Calculated properties

Compound; Space group; System; Theory; Surface energy [J/m²]; lab value
hcp Ge; No. 194; (0001) slab, thickness t = 10.0 Å; r2SCAN; 0.24; Ge (Fd-3m): surface energy = 1.06 J/m² ({111} implied)